First-principles data

We ran r2SCAN on orthorhombic SnY3N (Cmcm, no. 63) and found that its computed band-gap energy is 0.0 eV.